Simulation summary

crystal; case; functional; remark; Cu 2p3/2 BE (vs. EF, one-point calibration to experiment) [eV]; Cu 2p3/2 core-level shift with respect to the substrate line [eV]
clean Cu(111) surface; "surface Cu atom (bonded to 9 Cu, and to S of the adsorbate; level with the adsorbate-free surface's top heavy atom) beside intact adsorbed SF4, coverage 1.14 × 10¹⁴ cm⁻²"; PBEsol ΔSCF on r2SCAN+rVV10 geometries; its lab check passed, but had no case like this; 933.01; 0.20